DFT results

We ran HSE06 on trigonal MgAgCl₃ (P3̄1m) (remark: doubtful: it relaxed to a cell whose proportions differ from the given one's by over 8%) and found that its formation energy from the elements is -1.4 eV/atom.
When In3B2As2Sb3 (R3m) is calculated with PBEsol, the formation energy from the elements is 0.5 eV/atom.
We ran BEEF-vdW on rhombohedral MoZrNbN₂ (R3m) (remark: doubtful: it includes the strain energy of another functional's geometry) and found that its formation energy from the elements is -0.9 eV/atom.
We ran r2SCAN on tetragonal ordered Ga₀.₂In₀.₈As₀.₄Sb₀.₆ (I4̄m2) and found that its formation energy from the elements is -0.3 eV/atom.
When orthorhombic BaSr₃O₃ (Imm2) is calculated with PBEsol+D3 (remark: doubtful: it includes the strain energy of another functional's geometry), the formation energy from the elements is -2.4 eV/atom.
When orthorhombic Mn₂Ni₃Au₃ (Pmmm) is calculated with HSE06 (remark: doubtful), the formation energy from the elements is -0.3 eV/atom.
We ran WC on tetragonal SrCa₄Mg (P4/mmm) and found that its formation energy from the elements is 0.0 eV/atom.
When hexagonal CoNiCu₂ (P6̄m2) is calculated with r2SCAN (remark: doubtful: it includes the strain energy of another functional's geometry), the formation energy from the elements is 0.1 eV/atom.
When TiCoGe (Pnma) is calculated with PBEsol, the formation energy from the elements is -0.7 eV/atom.
When tetragonal Au₂AlAsSe₄ (I4̄) is calculated with PBEsol, the formation energy from the elements is -0.1 eV/atom.
When L12 VRh₃ is calculated with PBEsol, the formation energy from the elements is -0.4 eV/atom.
We ran HSE06 on orthorhombic LiMgLa₂Co₂Si₄ (C222) (remark: doubtful: it includes the strain energy of another functional's geometry) and found that its formation energy from the elements is -0.6 eV/atom.
We ran PBEsol on tetragonal MoPt₅ (P4/mmm) and found that its formation energy from the elements is -0.2 eV/atom.
We ran r²SCAN+D3(BJ) on C10H18Br2N4Se2Sn (P-1) and found that its formation energy from the elements is -0.2 eV/atom.
We ran RPA@r²SCAN on rhombohedral Mg₂RhCuO₆ (R3) and found that its formation energy from the elements is -1.4 eV/atom.
We ran PET-OMat-S (machine-learned potential) on hexagonal Ti₆NiBi₂ (P6̄2m) and found that its formation energy from the elements is -0.2 eV/atom.